{"formula": "BaTiN2", "sg": "No. 129", "xc": "DFT-PBEsol", "C33 [GPa]": 139.4, "C44 [GPa]": 35.08, "polycrystalline Poisson's ratio ν (Hill average)": 0.314, "polycrystalline longitudinal sound velocity [km/s]": 5.601, "aggregate shear-wave velocity V_S [km/s]": 2.914, "Debye temperature (elastic) [K]": 389.0}
{"formula": "TiMo5Ir2", "sg": "No. 115", "xc": "DFT-PBEsol", "C33 [GPa]": 518.1, "C44 [GPa]": 87.62, "polycrystalline Poisson's ratio ν (Hill average)": 0.317, "polycrystalline longitudinal sound velocity [km/s]": 5.946, "aggregate shear-wave velocity V_S [km/s]": 3.076, "Debye temperature (elastic) [K]": 415.2}
{"formula": "Hf2MnRh", "sg": "No. 123", "xc": "DFT-PBEsol", "C33 [GPa]": 338.6, "C44 [GPa]": 65.32, "polycrystalline Poisson's ratio ν (Hill average)": 0.318, "polycrystalline longitudinal sound velocity [km/s]": 4.725, "aggregate shear-wave velocity V_S [km/s]": 2.443, "Debye temperature (elastic) [K]": 324.0}
{"formula": "Rb2Cs2OBr2", "sg": "I4/mmm", "xc": "BLYP+D3", "C33 [GPa]": 30.52, "C44 [GPa]": 5.17, "polycrystalline Poisson's ratio ν (Hill average)": 0.298, "polycrystalline longitudinal sound velocity [km/s]": 2.880, "aggregate shear-wave velocity V_S [km/s]": 1.546, "Debye temperature (elastic) [K]": 147.8}
{"formula": "LaSc2In3", "sg": "No. 123", "xc": "DFT-r2SCAN", "C33 [GPa]": 89.24, "C44 [GPa]": 53.44, "polycrystalline Poisson's ratio ν (Hill average)": 0.319}
{"formula": "LaRhBN", "sg": "No. 129", "xc": "DFT-PBEsol", "C33 [GPa]": 318.4, "C44 [GPa]": 66.73, "polycrystalline Poisson's ratio ν (Hill average)": 0.321, "polycrystalline longitudinal sound velocity [km/s]": 5.874, "aggregate shear-wave velocity V_S [km/s]": 3.016, "Debye temperature (elastic) [K]": 420.1}
{"formula": "Al2Ni3In", "sg": "No. 166", "xc": "DFT-PBEsol", "C33 [GPa]": 190.5, "C44 [GPa]": 50.34, "free-carrier plasma energy averaged over all directions [eV]": 4.260, "basal-plane Drude plasma energy ħω_p [eV]": 3.062, "ω_p ∥ c [eV]": 5.975, "directionally averaged resistivity–mean free path product [10⁻¹⁶ Ω m²]": 14.86}
{"formula": "YRhSi", "sg": "No. 129", "xc": "DFT-PBEsol", "C33 [GPa]": 148.8, "C44 [GPa]": 66.16, "polycrystalline Poisson's ratio ν (Hill average)": 0.253, "polycrystalline longitudinal sound velocity [km/s]": 5.640, "aggregate shear-wave velocity V_S [km/s]": 3.243, "Debye temperature (elastic) [K]": 407.0}
{"formula": "HfNb4", "sg": "R-3m", "xc": "HSE12", "C33 [GPa]": 196.5, "C44 [GPa]": 41.93, "polycrystalline Poisson's ratio ν (Hill average)": 0.395, "polycrystalline longitudinal sound velocity [km/s]": 4.607, "aggregate shear-wave velocity V_S [km/s]": 1.923, "Debye temperature (elastic) [K]": 243.9}
{"formula": "WZr2S3Se3", "sg": "P3m1", "xc": "rVV10", "C33 [GPa]": 49.21, "C44 [GPa]": 13.54, "polycrystalline Poisson's ratio ν (Hill average)": 0.232}
{"formula": "BaZn2AgSi", "sg": "I4mm", "xc": "DFT-PBEsol", "C33 [GPa]": 90.80, "C44 [GPa]": 39.15, "free-carrier plasma energy averaged over all directions [eV]": 5.040, "basal-plane Drude plasma energy ħω_p [eV]": 5.014, "ω_p ∥ c [eV]": 5.090, "directionally averaged resistivity–mean free path product [10⁻¹⁶ Ω m²]": 14.29}
{"formula": "LaZnN", "sg": "P42/mmc", "xc": "DFT-PBEsol", "C33 [GPa]": 135.1, "C44 [GPa]": 55.41, "free-carrier plasma energy averaged over all directions [eV]": 4.125, "basal-plane Drude plasma energy ħω_p [eV]": 4.605, "ω_p ∥ c [eV]": 2.941, "directionally averaged resistivity–mean free path product [10⁻¹⁶ Ω m²]": 14.10}
{"formula": "AgPtCu", "sg": "No. 129", "xc": "DFT-PBEsol", "C33 [GPa]": 198.1, "C44 [GPa]": 87.43, "polycrystalline Poisson's ratio ν (Hill average)": 0.361, "polycrystalline longitudinal sound velocity [km/s]": 4.217, "aggregate shear-wave velocity V_S [km/s]": 1.965, "Debye temperature (elastic) [K]": 271.6}
{"formula": "TiMoC", "sg": "No. 157", "xc": "DFT-PBEsol", "C33 [GPa]": 421.9, "C44 [GPa]": 128.0, "polycrystalline Poisson's ratio ν (Hill average)": 0.284, "polycrystalline longitudinal sound velocity [km/s]": 7.807, "aggregate shear-wave velocity V_S [km/s]": 4.286, "Debye temperature (elastic) [K]": 616.7}
{"formula": "LaYZn2In2", "sg": "No. 164", "xc": "DFT-r2SCAN", "C33 [GPa]": 83.76, "C44 [GPa]": 50.03, "free-carrier plasma energy averaged over all directions [eV]": 3.373, "basal-plane Drude plasma energy ħω_p [eV]": 3.860, "ω_p ∥ c [eV]": 2.081, "directionally averaged resistivity–mean free path product [10⁻¹⁶ Ω m²]": 21.42}
{"formula": "BaPdBiO6", "sg": "P312", "xc": "DFT-PBEsol", "C33 [GPa]": 91.41, "C44 [GPa]": 31.52, "polycrystalline Poisson's ratio ν (Hill average)": 0.345, "polycrystalline longitudinal sound velocity [km/s]": 4.409, "aggregate shear-wave velocity V_S [km/s]": 2.146, "Debye temperature (elastic) [K]": 284.6}
{"formula": "V4RhAu3", "sg": "No. 139", "xc": "DFT-PBEsol", "C33 [GPa]": 333.2, "C44 [GPa]": 139.5, "polycrystalline Poisson's ratio ν (Hill average)": 0.291, "polycrystalline longitudinal sound velocity [km/s]": 5.298, "aggregate shear-wave velocity V_S [km/s]": 2.876, "Debye temperature (elastic) [K]": 393.0}
{"formula": "K2Li2SeTe", "sg": "No. 99", "xc": "DFT (LDA)", "C33 [GPa]": 41.58, "C44 [GPa]": 12.87, "polycrystalline Poisson's ratio ν (Hill average)": 0.256, "polycrystalline longitudinal sound velocity [km/s]": 3.807, "aggregate shear-wave velocity V_S [km/s]": 2.180, "Debye temperature (elastic) [K]": 246.9}
{"formula": "Ag4CuGaAs", "sg": "No. 123", "xc": "DFT-PBEsol", "C33 [GPa]": 108.1, "C44 [GPa]": 45.81, "polycrystalline Poisson's ratio ν (Hill average)": 0.402, "polycrystalline longitudinal sound velocity [km/s]": 3.820, "aggregate shear-wave velocity V_S [km/s]": 1.545, "Debye temperature (elastic) [K]": 202.8}
{"formula": "Rb2Na2SeTe", "sg": "No. 99", "xc": "DFT-PBEsol", "C33 [GPa]": 29.34, "C44 [GPa]": 9.05, "polycrystalline Poisson's ratio ν (Hill average)": 0.274, "polycrystalline longitudinal sound velocity [km/s]": 3.032, "aggregate shear-wave velocity V_S [km/s]": 1.692, "Debye temperature (elastic) [K]": 174.2}
{"formula": "NaGeAs", "sg": "No. 160", "xc": "DFT-PBEsol", "C33 [GPa]": 55.29, "C44 [GPa]": 14.56, "polycrystalline Poisson's ratio ν (Hill average)": 0.242, "polycrystalline longitudinal sound velocity [km/s]": 4.119, "aggregate shear-wave velocity V_S [km/s]": 2.404, "Debye temperature (elastic) [K]": 277.7}
{"formula": "MgY2Te4", "sg": "No. 166", "xc": "DFT (LDA)", "C33 [GPa]": 59.40, "C44 [GPa]": 17.23, "polycrystalline Poisson's ratio ν (Hill average)": 0.253}
{"formula": "B2GaAl2N5", "sg": "No. 119", "xc": "DFT-PBEsol", "C33 [GPa]": 459.6, "C44 [GPa]": 193.1, "polycrystalline Poisson's ratio ν (Hill average)": 0.236, "H_V (empirical estimate) [GPa]": 24.13, "polycrystalline longitudinal sound velocity [km/s]": 10.57, "aggregate shear-wave velocity V_S [km/s]": 6.215}
{"formula": "KLiGeF6", "sg": "No. 149", "xc": "DFT-PBEsol", "C33 [GPa]": 42.06, "C44 [GPa]": 15.19, "polycrystalline Poisson's ratio ν (Hill average)": 0.285, "polycrystalline longitudinal sound velocity [km/s]": 4.066, "aggregate shear-wave velocity V_S [km/s]": 2.228, "Debye temperature (elastic) [K]": 303.2}